the reaction Ni(acac)2* → Ni(CH3C(O)CHC(CH2)O)(acac)* + H* on Ni/Si-terminated NiSi(111) precovered with 2.6 H per nm² (1.54 nm² cell, acac: acetylacetonate) was studied in rev-vdW-DF2 (remark: this method missed its lab check on clean surfaces' barriers), where its activation energy (Ea) relative to the adsorbed reactant state equals 1.27 eV.

Rh(CH2CHCH2)3(a) → Rh(CH2CHCH2)2(CH2CHCH)(a) + H(a) on the Rh(111) surface with a preadsorbed oxygen density of 5.1 atoms/nm² (simulation cell of 1.57 nm² in the surface plane) was studied in optB88-vdW//rev-vdW-DF2 (remark: the same calculation in rev-vdW-DF2 missed its lab check on clean surfaces' barriers; an adsorbed state may be short-lived), where its activation energy (Ea) relative to the adsorbed reactant state equals 0.88 eV.

Within r2SCAN+rVV10//rev-vdW-DF2, the AlH2(acac)* to AlH(acac)* + H* conversion on the (110) surface of molybdenum (acac: acetylacetonate) (remark: the same calculation in rev-vdW-DF2 missed its lab check) is found to have an activation energy (Ea) relative to the adsorbed reactant state of 0.07 eV and an apparent activation energy relative to the gas-phase reactant of -3.86 eV.

Within optB88-vdW//rev-vdW-DF2, the reaction Al(C2H5)(Cp)* → Al(C2H5)* + (Cp)* on Al/Sc-terminated Al3Sc(111) (remark: the same calculation in rev-vdW-DF2 missed its lab check) is found to have an activation energy (Ea) relative to the adsorbed reactant state of 0.17 eV.

Within rev-vdW-DF2, SiCl2OCH3* → SiClOCH3* + Cl* on Si-terminated ZrSi2(021) (c < a < b) (remark: this method missed its lab check) is found to have an activation energy (Ea) relative to the adsorbed reactant state of 0.78 eV.

the reaction Ru(dmpd)2* → Ru(dmpd)* + dmpd* on Ru(0001) precovered with 0.6 dmpd per nm² (1.59 nm² cell, dmpd: 2,4-dimethylpentadienyl) was studied in optB88-vdW//rev-vdW-DF2 (remark: the same calculation in rev-vdW-DF2 missed its lab check on clean surfaces' barriers; the path may rise further; only an estimate, as no saddle converged), where its activation energy (Ea) relative to the adsorbed reactant state equals 1.07 eV.

Al(N(CH3)2)(Cp)(ads) → Al(Cp)(ads) + N(CH3)2(ads) on NiAl(100) (Al termination) was studied in RPBE//rev-vdW-DF2 (remark: an adsorbate's ring lies on the surface, and has nearly left its metal), where its activation energy (Ea) relative to the adsorbed reactant state equals 1.07 eV.

the decomposition of surface-bound HCHO to surface-bound HCO and hydrogen adatom on Ir(100) was studied in RPBE//rev-vdW-DF2, where its activation energy (Ea) relative to the adsorbed reactant state equals 0.00 eV and its apparent activation energy relative to the gas-phase reactant equals -0.61 eV.

the step Al(CH3)Cl2* → AlCl2* + CH3* on the θ phase of CuAl2, (101) facet, Al/Cu-terminated was studied in optB88-vdW//rev-vdW-DF2 (remark: the same calculation in rev-vdW-DF2 missed its lab check), where its activation energy (Ea) relative to the adsorbed reactant state equals 0.56 eV and its apparent activation energy relative to the gas-phase reactant equals -0.88 eV.

Within rev-vdW-DF2, the reaction AlH2* → AlH* + H* on Al/Ru-terminated RuAl(110) (remark: this method missed its lab check) is found to have an activation energy (Ea) relative to the adsorbed reactant state of 0.06 eV.

Within RPBE//rev-vdW-DF2, breakdown of CHCHCC already adsorbed on Co/Si-terminated CoSi2(110) into C2H2* and C2* is found to have an activation energy (Ea) relative to the adsorbed reactant state of 1.23 eV.

the reaction ZrCpCl3* → ZrCl3* + (Cp)* on Al-terminated D023-ZrAl3(110) was studied in r2SCAN+rVV10//rev-vdW-DF2 (remark: the same calculation in rev-vdW-DF2 missed its lab check; DFT didn't follow the whole path), where its activation energy (Ea) relative to the adsorbed reactant state equals 1.47 eV and its apparent activation energy relative to the gas-phase reactant equals -0.26 eV.

Within rev-vdW-DF2, CH3CH2CH2CH* dissociation to CH3CH2CH2C* and H* on C54-phase TiSi2(131) with mixed Si/Ti termination (indexed with a < b < c) (remark: this method missed its lab check) is found to have an activation energy (Ea) relative to the adsorbed reactant state of 0.79 eV.

the reaction Ni(acac)* → Ni* + acac* on Al-terminated Ni2Al3(10-11) (acac: acetylacetonate) was studied in RPBE//rev-vdW-DF2 (remark: the barrier may be too low, as DFT didn't follow the whole path; the barrier may be far too high, as the path may not begin at the reactant's lowest pose; an earlier saddle may be higher), where its activation energy (Ea) relative to the adsorbed reactant state equals 0.68 eV.

the reaction SiH2I2* → SiH2I* + I* on Si-terminated NbSi2(10-12) precovered with 3.9 N(CH3)2 per nm² (1.53 nm² cell) was studied in optB88-vdW//rev-vdW-DF2 (remark: the same calculation in rev-vdW-DF2 missed its lab check on clean surfaces' barriers; an adsorbed state may be short-lived; it may split as it lands; the layer rearranges into a higher form than its reference, and a lower one may exist; only an estimate, as no saddle converged), where its activation energy (Ea) relative to the adsorbed reactant state equals 0.84 eV.

Within optB88-vdW//rev-vdW-DF2, Br loss from SiBr3Cl* to give SiBr2Cl* and Br* on the Si-terminated (210) facet of HfSi (axis convention b < c < a) (remark: the same calculation in rev-vdW-DF2 missed its lab check) is found to have an activation energy (Ea) relative to the adsorbed reactant state of 0.11 eV and an apparent activation energy relative to the gas-phase reactant of -0.85 eV.

the elementary step Si2Cl6(ads) → SiCl2SiCl3(ads) + Cl(ads) on PF3-precovered (1.9 nm⁻²) δ-Ni2Si(100) with Ni termination, indexed in the b < a < c setting (simulation cell of 1.05 nm² in the surface plane) was studied in r2SCAN+rVV10//rev-vdW-DF2 (remark: the same calculation in rev-vdW-DF2 missed its lab check on clean surfaces' barriers), where its activation energy (Ea) relative to the adsorbed reactant state equals 0.38 eV.

Within RPBE//rev-vdW-DF2, the decomposition of surface-bound SiF4 to surface-bound SiF3 and fluorine adatom on Pt(111) (remark: the reactant is unbound in this method, so this means little) is found to have an activation energy (Ea) relative to the adsorbed reactant state of 1.54 eV.

the reaction HfCp(NH)Cl2* → HfCpCl2* + NH* on Hf/N-terminated HfN(100) was studied in RPBE//rev-vdW-DF2, where its activation energy (Ea) relative to the adsorbed reactant state equals 1.62 eV.

Within r2SCAN+rVV10//rev-vdW-DF2, the W(CH3)(CH)* fragmentation step giving W(CH3)* + CH* on an W(110) slab (remark: the same calculation in rev-vdW-DF2 missed its lab check) is found to have an activation energy (Ea) relative to the adsorbed reactant state of 0.92 eV.

Within r2SCAN+rVV10//rev-vdW-DF2, the reaction Al(CH3)2(Cp)* → Al(CH3)(Cp)* + CH3* on Al/Cu-terminated η2-CuAl(001) (axes b < c < a) (remark: the same calculation in rev-vdW-DF2 missed its lab check; the top lies below the separated reactants or products) is found to have an activation energy (Ea) relative to the adsorbed reactant state of 0.08 eV and an apparent activation energy relative to the gas-phase reactant of -1.61 eV.

Within RPBE//rev-vdW-DF2, the reaction MoF5* → MoF4* + F* on Si-terminated Mo3Si(110) precovered with 17.7 Si per nm² (1.35 nm² cell) (remark: the surface itself rearranges; the barrier may be too high, as the path starts above the reactants' lowest state; the search may have missed a lower arrangement of the layer; the barrier may be too low, as DFT didn't follow the whole path) is found to have an activation energy (Ea) relative to the adsorbed reactant state of 0.25 eV and a reverse activation barrier from the separately adsorbed products of 1.15 eV.

Within rev-vdW-DF2, the dissociation of adsorbed CHOH into adsorbed HCO and H on the Si/Ti-terminated Ti5Si3(0001) surface (remark: this method missed its lab check; the program warned about an electronic state) is found to have an activation energy (Ea) relative to the adsorbed reactant state of 0.58 eV.

Within optB88-vdW//rev-vdW-DF2, the reaction Si2Cl6* → SiCl2SiCl3* + Cl* on Co/Si-terminated CoSi(100) precovered with 2.6 CH2CHCH2 per nm² (1.17 nm² cell) (remark: the same calculation in rev-vdW-DF2 missed its lab check on clean surfaces' barriers; it may split as it lands) is found to have an activation energy (Ea) relative to the adsorbed reactant state of 0.20 eV.